Computed values

| Formula | Case | Functional | Remark | Result |
|---|---|---|---|---|
| clean (100) surface of TiN | reaction [C4H10Si]H* + MoCl5 → [C4H10Si]MoCl4* + HCl at a full inhibitor layer of butylsilane (bound by SiH3(nBu) → SiC4H11* + ½ H2; 5.6 per nm²), less one molecule per cell,, cell footprint 1.78 nm² | rev-vdW-DF2//r²SCAN+rVV10 | not checked against measurements; a lower path may exist; from a constrained structure, not a true saddle; other bonds change too; the adsorbed precursor is ionized, so this holds only at about one per cell; the true top may be higher | activation energy from the adsorbed state 3.15 eV |
| OCH3-terminated α-cristobalite SiO2(101) (4.9 OCH3/nm²) | reaction HfCl4 → HfCl3* + Cl* (opening one of the surface's Si-O bonds), cell footprint 1.63 nm² | ωB97M-V//r²SCAN+rVV10 | r2SCAN+rVV10 missed its lab check on barriers; a higher saddle may lie on the way | activation energy from the adsorbed state 1.71 eV; transition-state energy relative to the separated reactants 0.49 eV |
| O-precovered W(110) (θ = 0.5 ML, threefold hollows, 2×1 structure) | reaction Ru(EtCp)2 → C14H17Ru* + H* (by C-H scission, with the H going to the surface's O; Ru(EtCp)2 = bis(ethylcyclopentadienyl)ruthenium), cell footprint 1.13 nm² | optB88-vdW//r²SCAN+rVV10 | r2SCAN+rVV10 missed its lab check on barriers | activation energy from the adsorbed state 0.50 eV; transition-state energy relative to the separated reactants -0.57 eV |
| Si(110), with one H on each top Si atom | reaction Si-H* + MoCl5 → Si-Cl* + MoHCl4, 1.25 nm² cell | r²SCAN+rVV10 | this method missed its lab check on barriers | activation energy from the adsorbed state 0.94 eV; transition-state energy relative to the separated reactants 0.45 eV |
| bare cubic TaN(100), distorted | reaction Si(nPr)(OMe)3 → C6H15O3Si* + H* (by C-H scission, on the surface's metal atoms; Si(nPr)(OMe)3 = trimethoxy(propyl)silane), 1.54 nm² cell | r²SCAN+rVV10 | this method missed its lab check on barriers; a structure isn't fully relaxed; its electronic state is in doubt; the ideal slab's distortion is peculiar to this cell | activation energy from the adsorbed state 1.19 eV; transition-state energy relative to the separated reactants -2.07 eV |
| bare Ru(0001) surface | reaction C2H5S* + H2 → C2H6S + H* at a full inhibitor layer of diethyl sulfide (bound by Et2S → C2H5S* + C2H5*; 2.5 per nm²), cell footprint 1.57 nm² | RPBE//r²SCAN+rVV10 | r2SCAN+rVV10 missed its lab check on layers' densities and losses; a bond of the adsorbed molecule is much longer than in the gas; the reference surface relaxed to a lower form | activation energy from the adsorbed state 1.24 eV |
| Si0.5Ge0.5(100) with OH on each dimer's Si and H on its Ge, on alternate sides of the row | reaction Ge-H* + Ru(EtCp)2 → Ge-Ru(EtCp)* + EtCpH (Ru(EtCp)2 = bis(ethylcyclopentadienyl)ruthenium), cell footprint 1.22 nm² | r²SCAN+rVV10 | this method missed its lab check on barriers; a lower path may exist; crowded by its periodic images; one random arrangement of the alloy | activation energy from the adsorbed state 2.10 eV; transition-state energy relative to the separated reactants 1.10 eV |
| hydroxylated monoclinic HfO2(-111), with 2.3 terminal OH and 2.3 bridging OH per nm² | reaction O-H* + Ru(tmm)(CO)3 → O-Ru(CO)3(tmm·H)* (Ru(tmm)(CO)3 = tricarbonyl(trimethylenemethane)ruthenium), 1.31 nm² cell | rev-vdW-DF2//r²SCAN+rVV10 | r2SCAN+rVV10 missed its lab check on barriers; a lower path may exist; the adsorbed and transition states count from slightly different forms of the surface; the reference surface relaxed to a lower form; the surface rearranged as it relaxed | activation energy from the adsorbed state 1.26 eV |
| a-InGaZnO4 with an OH site density of 6.9 sites/nm² | reaction O-H* + Hf(NEtMe)4 → O-Hf(NEtMe)3* + HNEtMe (Hf(NEtMe)4 = tetrakis(ethylmethylamido)hafnium), cell footprint 2.33 nm² | rev-vdW-DF2//r²SCAN+rVV10 | r2SCAN+rVV10 missed its lab check on barriers; includes a rearrangement of the surface; one patch of a glass that a learned potential made; other bonds change too; the adsorbed molecule has a nearly broken bond; the slab has a lower form | activation energy from the adsorbed state 0.07 eV |
| bare Pt(111) surface | reaction Hf(MeCp)2Me(OMe) → C14H19HfO* + H* (by C-H scission; Hf(MeCp)2Me(OMe) = methoxo(methyl)bis(methylcyclopentadienyl)hafnium), cell footprint 1.07 nm² | rev-vdW-DF2//r²SCAN+rVV10 | r2SCAN+rVV10 missed its lab check on barriers; its electronic state is in doubt | activation energy from the adsorbed state 0.91 eV; transition-state energy relative to the separated reactants -0.83 eV |
| β-phase Si3N4 (0001) facet with areal densities [Si-H] = 6.0 nm⁻² and [NH] = 6.0 nm⁻² | reaction Ru(tmm)(CO)3 → Ru(tmm)(CO)2* + CO (Ru(tmm)(CO)3 = tricarbonyl(trimethylenemethane)ruthenium), cell footprint 1.50 nm² | HSE06-D3(BJ)//r²SCAN+rVV10 | r2SCAN+rVV10 missed its lab check on barriers; from a constrained structure, not a true saddle | activation energy from the adsorbed state 1.44 eV; transition-state energy relative to the separated reactants 0.81 eV |
| bare Ge(100), with buckled dimers (p(2×2)) | reaction PH2(tBu) → PH2* + tBu* (PH2(tBu) = (tert-butyl)phosphine), 1.28 nm² cell | optB88-vdW//r²SCAN+rVV10 | r2SCAN+rVV10 missed its lab check on barriers; a higher saddle may lie on the way; a lower path may exist; a structure isn't fully relaxed; an approximate top, which may be no true saddle | activation energy from the adsorbed state 1.86 eV; transition-state energy relative to the separated reactants 0.51 eV |
| amorphous Al2O3 with 7.2 OH per nm² | reaction C8H17S* + H2 → OctSH + H* at a full inhibitor layer of 1-octanethiol (bound by OctSH + OH* → C8H17S* + H2O; 4.5 per nm²), 1.11 nm² cell | rev-vdW-DF2//r²SCAN+rVV10 | r2SCAN+rVV10 missed its lab check on layers' densities and losses; one patch of a glass that a learned potential made; the slab has a lower form | activation energy from the adsorbed state 1.43 eV; transition-state energy relative to the separated reactants 1.40 eV; reaction energy to the adsorbed products, relative to the separated reactants 0.74 eV; energy of the separated products relative to the separated reactants 1.66 eV; gaseous product desorption energy 0.92 eV |
| 4H-SiC(0001) slab with every top-layer silicon atom terminated by one OH group | reaction O-H* + HfCp(NMe2)3 → O-Hf(C5H5)(NMe2)2* + HNMe2 (HfCp(NMe2)3 = (cyclopentadienyl)tris(dimethylamido)hafnium), cell footprint 0.98 nm² | rev-vdW-DF2//r²SCAN+rVV10 | r2SCAN+rVV10 missed its lab check on barriers; a higher saddle may lie on the way; on the hexagonally stacked one of this polytype's two terraces | activation energy from the adsorbed state 0.22 eV; transition-state energy relative to the separated reactants -0.43 eV |
| amorphous WO3 with 4.1 OH per nm² (a model of tungsten's native oxide), carrying the product of Mo(PhEt)2 → Mo(PhEt)* + PhEt | reaction Mo(PhEt)* + H2 → MoH(PhEt)* + H* (with that H on an atom that held the fragment), cell footprint 1.46 nm² | rev-vdW-DF2//r²SCAN+rVV10 | not checked against measurements; a higher saddle may lie on the way; a lower path may exist; a spin crossing wasn't calculated; one patch of a glass that a learned potential made; the precursor's own reaction is doubtful | activation energy from the adsorbed state 0.83 eV; transition-state energy relative to the separated reactants 0.72 eV |
| AlN(0001), with NH2 on three in four of the top Al atoms and NH3 on the rest, carrying the product of Mo(C6H6)2 → Mo(C6H6)* + C6H6 | reaction Mo(C6H6)* + H2 → Mo(H2)* + C6H6 (with the co-reactant's H-H bond parted), cell footprint 1.00 nm² | r²SCAN+rVV10 | not checked against measurements; a lower path may exist; from a constrained structure, not a true saddle; its electronic state is in doubt; the polar slab has an unscreened field; the precursor's own reaction is doubtful | activation energy from the adsorbed state 1.12 eV; transition-state energy relative to the separated reactants 1.07 eV |
| wz-CoO(0001) with 5.7 bridging OH nm⁻², as a model of the native oxide on cobalt | reaction O-H* + Mo(NtBu)2(NMe2)2 → O-Mo(NtBu)2(NMe2)* + HNMe2 (Mo(NtBu)2(NMe2)2 = bis(tert-butylimido)bis(dimethylamido)molybdenum), cell footprint 1.40 nm² | HSE06-D3(BJ)//r²SCAN+rVV10 | r2SCAN+rVV10 missed its lab check on barriers | activation energy from the adsorbed state 0.12 eV; transition-state energy relative to the separated reactants -1.52 eV |
| bare Co(0001) surface | reaction C6H17N2Si* → CH2* + C5H15N2Si* at a full inhibitor layer of bis(dimethylamino)dimethylsilane (bound by SiMe2(NMe2)2 → SiC6H17N2* + ½ H2; 0.7 per nm²), cell footprint 1.47 nm² | r²SCAN+rVV10 | this method missed its lab check on layers' densities and losses | activation energy barrier 0.26 eV |
| amorphous Ta2O5 with 4.7 OH per nm², carrying the product of O-H* + RuCpEt(CO)2 → O-Ru(C5H5)(CO)2* + C2H6 | reaction Ru(C5H5)(CO)2* + H2 → RuH(CO)2* + CpH, 1.27 nm² cell | r²SCAN+rVV10 | not checked against measurements; a higher saddle may lie on the way; one patch of a glass that a learned potential made; the slab has a lower form | activation energy from the adsorbed state 1.33 eV; transition-state energy relative to the separated reactants 1.25 eV |
| bare Cu(111) surface | reaction Mo(PhEt)2 → C16H19Mo* + H* (by C-H scission; Mo(PhEt)2 = bis(ethylbenzene)molybdenum), cell footprint 1.48 nm² | r²SCAN+rVV10 | this method missed its lab check on barriers; crowded by its periodic images; the adsorbed molecule is an ion; the path was followed in a higher electronic state; the saddle may be that of another motion | activation energy from the adsorbed state 1.61 eV |
| Cu2O(100) with 5.6 bridging OH per nm² (a model of copper's native oxide), carrying the product of O-H* + CoCp2 → O-Co(C5H5)* + CpH | reaction Co(C5H5)* + H2 → CoH(C5H5)* + H* (with that H on an atom that held the fragment), 1.43 nm² cell | HSE06-D3(BJ)//r²SCAN+rVV10 | not checked against measurements; a bond of the adsorbed molecule is much longer than in the gas; a spin crossing wasn't calculated; the precursor's own reaction is doubtful | activation energy from the adsorbed state 0.39 eV |
| Mo(110), with half a layer of O in threefold hollows (2×1) | reaction HfCp(NMe2)3 → Hf(NMe2)3* + C5H5* (HfCp(NMe2)3 = (cyclopentadienyl)tris(dimethylamido)hafnium), 1.12 nm² cell | optB88-vdW//r²SCAN+rVV10 | r2SCAN+rVV10 missed its lab check on barriers; a higher saddle may lie on the way; crowded by its periodic images; the saddle may be that of another motion | activation energy from the adsorbed state 1.18 eV; transition-state energy relative to the separated reactants -0.57 eV |
| bare NiSi(010) surface, indexed in Pnma with b as the shortest axis | reaction RuCp2 → C10H9Ru* + H* (by C-H scission; RuCp2 = bis(cyclopentadienyl)ruthenium), cell footprint 1.13 nm² | rev-vdW-DF2//r²SCAN+rVV10 | r2SCAN+rVV10 missed its lab check on barriers; a higher saddle may lie on the way; crowded by its periodic images; the adsorbed molecule has a nearly broken bond; the slab has a lower form | activation energy from the adsorbed state 1.46 eV |
| amorphous MoO3 with 4.1 OH per nm² (a model of molybdenum's native oxide) | reaction O-H* + Ru(EtCp)(dmpd) → O-Ru(dmpd)* + EtCpH (Ru(EtCp)(dmpd) = (2,4-dimethylpentadienyl)(ethylcyclopentadienyl)ruthenium), 1.46 nm² cell | r²SCAN+rVV10 | this method missed its lab check on barriers; a spin crossing wasn't calculated; an approximate top, which may be no true saddle; an electron probably moves on adsorption; its electronic state is in doubt; one patch of a glass that a learned potential made; the adsorbed molecule is an ion; the path was followed in a higher electronic state | activation energy from the adsorbed state 1.54 eV |
| bare Rh(111) surface | reaction MoOCl4 → MoCl4* + O*, cell footprint 0.99 nm² | optB88-vdW//r²SCAN+rVV10 | r2SCAN+rVV10 missed its lab check on barriers; a lower path may exist; a lower, reacted state exists; its electronic state is in doubt; r2SCAN+rVV10's magnetism here may be an artefact | activation energy from the adsorbed state 0.87 eV |
| pristine C54-TiSi2(001) | reaction Hf(MeCp)2Me(OMe) → Hf(MeCp)2Me* + OMe* (Hf(MeCp)2Me(OMe) = methoxo(methyl)bis(methylcyclopentadienyl)hafnium), cell footprint 1.57 nm² | r²SCAN+rVV10 | this method missed its lab check on barriers; a lower, reacted state exists; the saddle may be that of another motion; the slab has a lower form | activation energy from the adsorbed state 0.22 eV |
| amorphous TiO2 with 4.1 OH per nm², carrying the product of O-H* + Mo(PhEt)2 → O-Mo(PhEt)(PhEt·H)* | reaction Mo(PhEt)(PhEt·H)* + H2 → Mo(PhEt·H)(H2)* + PhEt (with the co-reactant's H-H bond parted), 1.46 nm² cell | r²SCAN+rVV10 | not checked against measurements; a higher saddle may lie on the way; a lower path may exist; an unconfirmed saddle; its electronic state is in doubt; one patch of a glass that a learned potential made; the precursor's own reaction is doubtful | activation energy from the adsorbed state 1.17 eV; transition-state energy relative to the separated reactants 1.09 eV |